Computed values

Calculations on a surface Ru atom (bonded to 9 Ru, and to Al of the adsorbate; level with the adsorbate-free surface's top heavy atom; one of 2 alike) beside reacted AlMe2(OiPr) (split into C4H10AlO (on Ru) and CH3 (on Ru)) on clean Ru(0001) (coverage = 0.99/nm2) with r²SCAN+rVV10 (remark: other products may be lower) yield a smallest bond length d(Ru–Ru) of 2.58 angstrom, a length of the longest ruthenium–ruthenium bond of 2.75 angstrom and a r(Ru_surf–Al_ads) of 2.59 angstrom.
With B2GP-PLYP-D3(BJ)//ωB97X-D3(BJ), we obtain for gaseous SiFI2 (name: fluorodiiodosilyl radical) an AIE of 7.51 eV.
Calculations on the isolated neutral Si–Hg diatomic system (lowest electronic state found, relative to the separated-atom limit) with scalar-relativistic r²SCAN (remark: not checked against measurements) yield an energy relative to the separated atoms at R = 0.25 Å of 10425.4 eV, an energy relative to the separated atoms at R = 0.3 Å of 6686.4 eV, an energy relative to the separated atoms at R = 0.35 Å of 4505.3 eV, an energy relative to the separated atoms at R = 0.4 Å of 3141.9 eV, an energy relative to the separated atoms at R = 0.45 Å of 2236.7 eV and an energy relative to the separated atoms at R = 0.5 Å of 1621.8 eV.
With scalar-relativistic LDA, we obtain for the isolated neutral P–Sb diatomic system (classical trajectories on the repulsive branch of the lowest potential curve found, at the stated c.m. energy) (remark: not checked against measurements; the basis may hold a barely bound electron too tightly) a momentum transfer cross-section σ_mt at a collision energy of 3000 eV of 0.613 Å².
With PBE0-D3(BJ)//ωB97X-D3(BJ), we obtain for the gas-phase dissociation TaF5(PMe3) → TaF4(PMe3) + F (remark: not checked against measurements) a bond strength (BDE, 0 K) of 6.09 eV.
With r²SCAN, we obtain for O at the bcc Mo Σ11 (113)[1-10] symmetric tilt boundary (most stable site, solute coverage of 1 atom per 0.99 nm²) a closest O-Mo separation at the solute atom of 2.06 angstrom, a net Bader charge of the O solute of -1.24 e and an O solute Voronoi volume of 12.3 Å^3.
Calculations on the gas-phase reaction e + TiH2Cl → TiH2 + Cl⁺ + 2e with PBE0-D3(BJ)//ωB97X-D3(BJ) (remark: not checked against measurements) yield an E_th (thermochemical, 0 K) of 17.62 eV.
Calculations on the etch step (*Si)2(*SiF)GeF + HF(g) → (*Si)2GeF2 + *SiHF (HF breaking the Ge-Si dimer bond; Ge in place of the reacting Si atom) on silicon (100)-(2×1) with a single fluorine on each dimer atom (1.18 nm² supercell) with rev-vdW-DF2//r²SCAN+rVV10 (remark: r2SCAN+rVV10 missed its lab check on barriers) yield an activation energy from the adsorbed state of 1.47 eV, a ΔE_TS (relative to the separated reactants) of 1.09 eV and an energy barrier for the back reaction of 1.72 eV.
With r²SCAN-D4//ωB97X-D3(BJ), we obtain for gaseous SiMe2(iBu) (name: isobutyldimethylsilicon) (remark: this method's mean absolute error is over its lab check's limit) an adiabatic electron affinity (AEA) of 0.79 eV.
With RPBE//r²SCAN+rVV10, we obtain for bis(cyclopentadienyl)cobalt adsorbed on clean Cu(111) (surface cell area 0.88 nm²) (remark: not checked against measurements) an adsorption energy of the intact molecule, negative when bound of 0.03 eV.
Calculations on the gas-phase dissociative ionization e⁻ + Te(OH)(OEt) → Te(OEt) + OH⁺ + 2 e⁻ with PBE0-D3(BJ)//ωB97X-D3(BJ) (remark: not checked against measurements) yield an E_th (thermochemical, 0 K) of 15.72 eV.
Calculations on an SnS-type monolayer of SnS (in a form with no polar shift, on the polar form's lattice) with r²SCAN (remark: not checked against measurements) yield a relative energy (polar phase set to zero) of 232.14 meV per 4-atom cell.
With r²SCAN, we obtain for SiO2 (space group P3121) (α-quartz structure, in tension along [10-11], other stresses relaxed) (remark: not checked against measurements; the indices depend on the axes' setting, which may be turned 180° about c from the usual one) an engineering tensile strain at peak stress of 32.5 %.
Calculations on a Zn atom (neighbours O at 1.94, 1.97 and 2.06 Å; nearest metal Zn at 3.19 Å; 1.72 Å from the defect) at an O vacancy (charge +2; the missing O was bonded to 3 In and 1 Zn; nearest metals Zn at 1.7 Å, In at 2.2 Å, In at 2.3 Å, Ga at 3.1 Å and Ga at 3.3 Å) in InGaZnO4 with an amorphous structure with r²SCAN ΔSCF (remark: not checked against measurements; a learned potential made the glass; includes a lasting rearrangement of the glass; without the cell's charged background, about 0.2 eV higher per unit of positive charge) yield a Zn 2p chemical shift in binding energy, referenced to the average of all Zn sites in the defect-free film of 1.12 eV.
Calculations on Ruddlesden-Popper Sr4Ti3O10 ((001) film at 0% biaxial strain, space group Cmce, the ideal Ruddlesden-Popper cell's axes a ≤ b, single domain at 0 K and fixed strain) with LDA (remark: the same calculation in r2SCAN+rVV10 missed its lab check) yield a lowest principal value of the static dielectric constant κ of 35.5, a second-largest eigenvalue of the total (electronic + ionic) dielectric tensor of 198 and a largest principal zero-frequency dielectric constant of 209.
With PBEsol ΔSCF on r²SCAN geometries, we obtain for Ir substituting for Si (Ir_Si) in zinc-blende Si0.5Ge0.5 (an ordered alloy, charge +1, atom: Si with 4 Ge at 2.40 to 2.42 Å, 3.9 Å from the defect) (remark: such values missed their lab check; one k-point can split like atoms by about 0.3 eV; the frozen core may make Si's shifts 10 to 20% too large) a Si 2p core-level shift relative to the perfect crystal of 0.16 eV.